DFT results

- Pr2Ni3Ge5 (space group Ibam): r2SCAN mean Pr Bader volume 19.5 Å3, mean Ni Bader volume 14.3 Å3, mean Ge Bader volume 18.2 Å3
- triclinic CaMn4O8 (space group P-1): r2SCAN+U mean Ca Bader volume 13.1 Å3, mean Mn Bader volume 7.4 Å3, mean O Bader volume 14.7 Å3
- monoclinic Mn2VO5 (space group C2/c): r2SCAN+U mean Mn Bader volume 9.2 Å3, mean V Bader volume 7.6 Å3, mean O Bader volume 14.5 Å3
- trigonal CsV2AsO8 (space group P-3): r2SCAN mean Cs Bader volume 35.3 Å3, mean V Bader volume 7.8 Å3, mean As Bader volume 5.6 Å3, mean O Bader volume 16.1 Å3
- orthorhombic CaLuCuSeS2 (space group Cmcm): r2SCAN mean Ca Bader volume 14.0 Å3, mean Lu Bader volume 13.7 Å3, mean Cu Bader volume 13.2 Å3, mean Se Bader volume 29.4 Å3, mean S Bader volume 28.4 Å3
- triclinic NbON (space group P1): r2SCAN mean Nb Bader volume 9.2 Å3, mean O Bader volume 11.4 Å3, mean N Bader volume 11.6 Å3
- rhombohedral Li3YS3 (space group R-3): r2SCAN mean Li Bader volume 3.6 Å3, mean Y Bader volume 14.4 Å3, mean S Bader volume 36.4 Å3
- Ba2NiCuSb2 (space group P-6m2): r2SCAN+rVV10 mean Ba Bader volume 28.0 Å3, mean Ni Bader volume 21.0 Å3, mean Cu Bader volume 20.3 Å3, mean Sb Bader volume 35.9 Å3
- tetragonal Ti2Pd2Cu2GaAl (space group P-4m2): r2SCAN mean Ti Bader volume 9.9 Å3, mean Pd Bader volume 20.7 Å3, mean Cu Bader volume 14.8 Å3, mean Ga Bader volume 14.3 Å3, mean Al Bader volume 8.3 Å3
- rhombohedral YPd2CuAl4 (space group R-3m): r2SCAN mean Y Bader volume 17.3 Å3, mean Pd Bader volume 27.9 Å3, mean Cu Bader volume 16.8 Å3, mean Al Bader volume 11.0 Å3
- hexagonal HoHg2 (space group P6/mmm): r2SCAN mean Ho Bader volume 17.8 Å3, mean Hg Bader volume 26.1 Å3
- Na2ZnSnO4 (space group P2/m): r2SCAN mean Na Bader volume 7.8 Å3, mean Zn Bader volume 9.2 Å3, mean Sn Bader volume 10.1 Å3, mean O Bader volume 14.1 Å3
- tetragonal VNiPt6 (space group P4/mmm): r2SCAN mean V Bader volume 8.9 Å3, mean Ni Bader volume 10.2 Å3, mean Pt Bader volume 16.2 Å3
- Ag3Ga5 (space group Pmm2): r2SCAN mean Ag Bader volume 17.9 Å3, mean Ga Bader volume 17.0 Å3
- monoclinic CsMn2InCl6 (space group C2/c): r2SCAN+U+rVV10 mean Cs Bader volume 38.2 Å3, mean Mn Bader volume 14.1 Å3, mean In Bader volume 31.1 Å3, mean Cl Bader volume 33.3 Å3
- tetragonal Cs2IrBr2F4 (space group I4/mmm): r2SCAN+rVV10 mean Cs Bader volume 35.3 Å3, mean Ir Bader volume 13.1 Å3, mean Br Bader volume 33.5 Å3, mean F Bader volume 15.5 Å3